Co (space group P63/mmc), V on Co's site at the basal ⟨a⟩ edge dislocation, Burgers vector 1/3⟨11-20⟩, line along ⟨1-100⟩, glide plane (0001), one defect per 8.7 Å of line by RPBE -> distance from V to its nearest atom (in the bulk) 2.52 Å, Löwdin charge of V (in the bulk) 0.16 e, Hirshfeld moment of V (in the bulk) 1.36 μB
baddeleyite (ZrO₂), interstitial fluorine atom, N↑ − N↓ equivalent to 2 μB at q = +1 and 1 μB at q = 0, higher-lying local minimum at q = 0 by HSE06 (remark: the same atoms are lower as another defect) -> mass-weighted displacement ΔQ between the charge states (+1/0) 3.04 amu^½ Å, largest displacement of an atom between the charge states (+1/0) 0.42 Å
Mn at the coincidence interface of Ru(0001) with Ta-terminated WC-type TaN(0001), one solute atom per 1.01 nm², matched at 16:13 surface cells, rotated by 13.9°, TaN strained by 2.2% and 2.2% by PBEsol (remark: the same calculation in r2SCAN missed its lab check; an idealized interface, with no sites tried inside the TaN; the conductor would break within itself first) -> Rice-Wang change in the work of separation per solute atom (negative if embrittling) (solute on the Ru fracture surface) -0.14 eV
amorphous InGaZnO₄ quenched at 3 K/ps, O atom (bonded to 3 Ga; 2.92 Å from the defect) at an O vacancy (charge +2; the missing O was bonded to 3 Ga; nearest metals Ga at 1.7 Å, Ga at 2.1 Å, Ga at 2.7 Å, Ga at 2.7 Å and In at 3.3 Å) by HSE06 on r2SCAN geometries (remark: such values missed their lab check; a learned potential made the glass; includes a lasting rearrangement of the glass) -> quadrupole coupling C_Q of ¹⁷O 5.25 MHz
Al (space group Fm3̄m), F trapped at a vacancy, F adjacent to 3 Al by RPBE on rescaled r2SCAN geometries (remark: not checked against measurements) -> binding energy of interstitial F to the vacancy (positive if they attract, without zero-point energy) 0.96 eV, binding energy of interstitial F to the vacancy (positive if they attract, with zero-point energy from r2SCAN) 0.96 eV
silicon dangling bond backed by two Si and one Ge near the interface of HfO₂/SiO₂ on Si₀.₅Ge₀.₅(001) biaxially strained to Si, 0.6 Å into the Si0.5Ge0.5 from interface 4, the lower (001) face of Si0.5Ge0.5 against SiO2, total charge 0, reaction: Si• + H2 → Si-H + H by r2SCAN+rVV10 + transition-state theory with a kT/h prefactor (remark: one path at one site in one model; the released atom ends up bonded, not free; the same calculation in HSE06 missed its lab check) -> log10 of the zero-point-corrected forward rate per second (at 125 °C) 2.5, log10 of the zero-point-corrected forward rate per second (at 400 °C) 7.0
dissociation of gas-phase MnS⁺ into Mn⁺ and S by ωB97M-V//ωB97X-D3(BJ) (remark: not checked against measurements; spin-contaminated) -> dissociation energy at 0 K 2.35 eV
gas-phase reaction Rh(thd)3 + NH3 → Rh(NH2)(thd)2 + Hthd, thd: 2,2,6,6-tetramethyl-3,5-heptanedionato by transition-state theory on ωB97M(2)//PBE0-D3(BJ) (remark: not checked against measurements; the saddle lies below the separated products; a lower saddle may have been missed; the barrier from the reactants' complex may be much higher) -> log10 of the rate per molecule in s⁻¹ under 100 Pa of the co-reactant (200 °C) -11.0, log10 of the rate per molecule in s⁻¹ under 100 Pa of the co-reactant (300 °C) -8.6, log10 of the rate per molecule in s⁻¹ under 100 Pa of the co-reactant (400 °C) -7.0
amorphous In-Ga-Zn oxide (In:Ga:Zn = 5:1:3), O atom (bonded to 3 In; 3.22 Å from the defect) at interstitial H (charge -1; as a hydroxyl; nearest metals Ga at 2.4 Å, In at 2.4 Å, In at 2.7 Å, Ga at 2.9 Å and In at 2.9 Å) by HSE06 on r2SCAN geometries (remark: such values missed their lab check; a learned potential made the glass; the structure isn't a minimum in HSE06; metals trap two of the electrons, and in HSE06 such forms are almost never as stable as charge +1; includes a lasting rearrangement of the glass) -> quadrupole coupling C_Q of ¹⁷O 6.08 MHz
the reaction Ru(tmm)(CO)2* → Ru(tmm)(CO)* + CO* on Ru/Si-terminated CsCl-type RuSi(110), tmm: trimethylenemethane by harmonic transition-state theory on rev-vdW-DF2 (remark: this method missed its lab check on barriers) -> log10 of the forward rate constant in s⁻¹ (200 °C) 9.2, log10 of the forward rate constant in s⁻¹ (300 °C) 9.8, log10 of the forward rate constant in s⁻¹ (400 °C) 10.3, log10 of the backward rate constant in s⁻¹ (300 °C, per site at unit coverages) 6.6
unimolecular decomposition CoOF⁻ → F⁻ + CoO in vacuum by ωB97M-V//ωB97X-D3(BJ) (remark: not checked against measurements) -> dissociation energy at 0 K 4.36 eV
zinc blende BN, carbon–oxygen complex (C(N)–O(N)), ground-state configuration in each charge state by HSE06 (remark: not checked against measurements) -> change in formation energy at a hydrostatic volume change of -1.5% (charge +1, Fermi level at the valence band top) 94 meV, change in formation energy at a hydrostatic volume change of +1.5% (charge +1, Fermi level at the valence band top) -95 meV, change in formation energy at -2% biaxial strain in the (001) plane in the most favourable orientation (charge +1, Fermi level at the valence band top) 181 meV, change in formation energy at +2% biaxial strain in the (001) plane in the most favourable orientation (charge +1, Fermi level at the valence band top) -86 meV, change in formation energy at -1% strain under uniaxial stress along [110] in the most favourable orientation (charge +1, Fermi level at the valence band top) 52 meV, change in formation energy at +1% strain under uniaxial stress along [110] in the most favourable orientation (charge +1, Fermi level at the valence band top) -21 meV
solid Sc(C5H7O3)3 (C5H7O3 has SMILES COC(=O)C=C(C)[O-]), molecular solid, P1̄, 2 f.u. per primitive cell, assumed isostructural with the aluminum analogue by r2SCAN-D4//rev-vdW-DF2 (remark: the same calculation in rev-vdW-DF2 missed its lab check on differences between like compounds) -> static sublimation energy (no vibrations) 128.0 kJ/mol, sublimation enthalpy at 298 K (estimated as the static energy minus 2RT) 123.1 kJ/mol, D4 dispersion part of the static sublimation energy 79.3 kJ/mol
Rh-site vacancy at the Al-terminated surface of the CsCl-type RhAl(111) slab, most stable termination, unreconstructed by RPBE + transition-state theory with r2SCAN vibrations (remark: the same calculation in r2SCAN missed its lab check on pure metals' adatoms; this ideal face wouldn't be stable in equilibrium) -> log10 of the defect's own diffusion coefficient in cm²/s at 300 °C -20.8, log10 of the surface mass-transport diffusivity δD in cm³/s at 100 °C (stoichiometric crystal) -48.2, log10 of the surface mass-transport diffusivity δD in cm³/s at 300 °C (stoichiometric crystal) -35.4, log10 of the surface mass-transport diffusivity δD in cm³/s at 400 °C (stoichiometric crystal) -31.9
isolated neutral Cl–Sn atom pair, lowest-energy state found, classical scattering from the repulsive branch, as a function of c.m. collision energy by scalar-relativistic MP2 (remark: not checked against measurements) -> momentum-transfer cross section (at 100 eV) 4.33 Å², momentum-transfer cross section (at 300 eV) 2.57 Å²
rutile SnO2 (space group P42/mnm), N on O's site, charge +3, spin 1, about C1 symmetry, nucleus: Sn with 5 O at 1.97 to 2.07 Å, 2.56 Å from the atom with the most spin by DD-PBE0 on HSE06 geometries (remark: this charge is never the stable one) -> net spin on the atom (in its Voronoi cell) 0.009 electrons
the gas-phase reaction AlCl2(Me-amd) → AlCl(Me-amd) + Cl, Me-amd: N,N'-dimethylacetamidinato by ωB97M-V//PBE0-D3(BJ) (remark: not checked against measurements; a structure keeps a stray imaginary mode) -> bond dissociation enthalpy at 298 K 531.3 kJ/mol, Gibbs energy of reaction at 298 K and 1 bar 491 kJ/mol, Gibbs energy of reaction at 500 K and 1 bar 463 kJ/mol, Gibbs energy of reaction at 700 K and 1 bar 434 kJ/mol
PtCl₂(CO)₂ + H₂ → PtH₂Cl₂(CO)₂ (gas phase, oxidative addition) by transition-state theory with Eckart tunneling on r2SCAN-D4//ωB97X-D3(BJ) (remark: the same calculation in ωB97M-V missed its lab check on rates; may be far slower at low pressure) -> log10 of the rate constant in cm³ molecule⁻¹ s⁻¹ (100 °C, high-pressure limit) -31.9, log10 of the rate constant in cm³ molecule⁻¹ s⁻¹ (200 °C, high-pressure limit) -27.6, log10 of the rate constant in cm³ molecule⁻¹ s⁻¹ (300 °C, high-pressure limit) -24.8, log10 of the rate constant in cm³ molecule⁻¹ s⁻¹ (400 °C, high-pressure limit) -22.8
4H-SiC (space group P63mc), O on C's site next to a vacancy of Si, 4H polytype, charge +1, spin 3/2, on the hexagonal site of C and the quasi-cubic site of Si, about Cs symmetry, nucleus: Si with 4 C at 1.84 to 1.89 Å, 1.84 Å from the atom with the most spin, mean of 3 alike by r2SCAN on HSE06 geometries (remark: a state with opposed spins is lower; not HSE06's ground state) -> net spin on the atom (in its Voronoi cell) 0.005 electrons
In₂O₃ in the amorphous phase, In atom (bonded to 5 O; to 6 O without the defect; 2.40 Å from the defect) at an O vacancy holding two H (charge +2; as one H on metal and a hydroxyl; the missing O was bonded to 4 In; nearest metals In at 2.0 Å, In at 2.3 Å, In at 2.4 Å, In at 3.0 Å and In at 3.7 Å) by LAK on r2SCAN geometries (remark: such values missed their lab check, which had only other elements; a learned potential made the glass) -> quadrupole coupling C_Q of ¹¹⁵In 187 MHz
Si4O5N2 on Si(001), O atom (bonded to 3 Si at 1.77 to 1.80 Å; 0.2 Å from the defect's centre; 3.6 Å into the amorphous Si4O5N2 from the interface) at an N vacancy (charge +1; 3.7 Å into the amorphous Si4O5N2 from the interface) in a stack by HSE06 (remark: one small model of the interface; atoms move off their sites) -> intrinsic-atomic-orbital (IAO) charge of O (ground state) -0.82 e
transformation of H₂O₂ plus GeH₂(OH)(GeH₃) into H₂O plus GeH₂(OOH)(GeH₃) under aqueous conditions, undissociated solutes at 1 mol L⁻¹ in pure water, no explicit solvent molecules by LC-ωPBE-D3(BJ)/SMD//B3LYP-D4 (remark: checked against only a few measurements) -> Gibbs energy of reaction at 25 °C 8.2 kJ/mol
H-passivated InN(0001), reaction GaCH3(g) + H* → GaH(CH3)* (insertion in a surface bond) at a surface In atom, three-quarters of the surface atoms H-terminated, A = 1.30 nm² per cell by transition-state theory on HSE06-D3(BJ)//r2SCAN+rVV10 (remark: not checked against measurements) -> log10 of the rate constant of crossing the barrier in s⁻¹ (from the adsorbed state, 400 °C) 5.4, log10 of the rate constant of crossing the barrier in s⁻¹ (from the adsorbed state, 550 °C) 6.8, log10 of the rate constant of crossing the barrier in s⁻¹ (from the adsorbed state, 700 °C) 7.7
body-centered cubic Li, single-crystalline, specularity parameter p = 0, average over crystal orientations by RPBE + a Boltzmann size-effect model (remark: not checked against measurements) -> square-wire resistivity at 295 K (5 nm wide) 31.0 μΩ cm, square-wire resistivity at 295 K (10 nm wide) 20.9 μΩ cm, square-wire resistivity at 295 K (20 nm wide) 15.6 μΩ cm, square-wire resistivity at 295 K (50 nm wide) 12.3 μΩ cm
CuAl₂ (space group I4/mcm), platinum on the copper site by PBEsol on r2SCAN geometries (remark: not checked against measurements) -> solution energy (against bulk Pt and bulk Cu) -1.67 eV
HfF₄(100) with one added HfF₄ unit, reaction Hf* + 4 F* + 2 HCl(g) → HfF2Cl2(g) + 2 HF(g) at the added Hf atom (originally bonded to 6 F), surface unit cell of 1.52 nm² by RPBE//r2SCAN+rVV10 (remark: r2SCAN+rVV10 missed its lab check on which materials etch) -> overall reaction energy per atom removed 0.31 eV
beta-Si₃N₄ (space group P6₃/m), phosphorus–phosphorus complex (P(Si)–P(Si)), in the q = 0 charge state by r²SCAN -> Bader charge of N (one atom 3.5 Å from the defect's centre) -2.29 e, Bader charge of Si (mean over 2 atoms 3.6 Å from the defect's centre) 3.08 e, Bader charge of N (mean over 2 atoms 3.7 Å from the defect's centre) -2.24 e, Bader charge of N (one atom 4.2 Å from the defect's centre) -2.32 e
amorphous SiO₂ containing one OH for every six silicon atoms (simulated as Si₃₆O₇₅H₆), one HCl molecule by r2SCAN+rVV10 (remark: not checked against measurements; the glass is a bond-switching model; in some cells the top is approximate, as no saddle converged, or a lower path may be missing) -> barrier to permeation (highest point of the easiest path through the glass, relative to the free gas, median over 5 cells) 0.70 eV, barrier to permeation with zero-point energy (highest point of the easiest path through the glass, relative to the free gas, median over 5 cells) 0.76 eV, barrier to diffusion (highest point of the easiest path through the glass, relative to the lowest site, median over 5 cells) 1.16 eV, barrier to diffusion with zero-point energy (highest point of the easiest path through the glass, relative to the lowest site, median over 5 cells) 1.16 eV
substitutional N at the O site in amorphous Ga₂O₃, at the position of a host O atom formerly bound to Ga (1.86 Å), Ga (1.86 Å) and Ga (1.91 Å) by HSE06 (relaxed in HSE06) (remark: a learned potential made the glass; not checked against measurements, and a related check on crystals missed; the RPA puts such levels lower in energy; one site in one model; includes a lasting rearrangement of the glass) -> transition level below conduction band (+1/-1) 1.21 eV
O vacancy near the interface of monoclinic HfO₂ with its (001) face on amorphous SiO₂, located in the monoclinic-phase HfO₂, 0.2 Å off interface #1 by HISS (remark: one site in one model; shallow levels aren't counted; the defect moves or rebonds away from this site) -> stable charge with the Fermi level at the VBM of monoclinic HfO2 2 e, stable charge with the Fermi level at the CBM of monoclinic HfO2 -2 e
amorphous ternary oxide containing indium and zinc in a mole ratio of 1 to 1, O atom (bonded to 1 In and 3 Zn; 3.67 Å from the defect) at interstitial H (charge -1; as H on metal; nearest metals Zn at 1.7 Å, Zn at 1.8 Å, In at 2.2 Å, Zn at 3.3 Å and Zn at 3.3 Å) by LAK on r2SCAN geometries (remark: such values missed their lab check; a learned potential made the glass; usually not the lowest form at this charge; includes a lasting rearrangement of the glass) -> quadrupole coupling C_Q of ¹⁷O -2.04 MHz
Mo(110) + 28.6 H/nm² (adsorbed on the bare surface), reaction H(g) → H(surface), surface unit cell of 0.84 nm² by rev-vdW-DF2//r2SCAN+rVV10 (remark: r2SCAN+rVV10 missed its lab check; a rebuilt layer, which a real surface needn't reach) -> mean reaction energy (from zero up to this coverage) -2.72 eV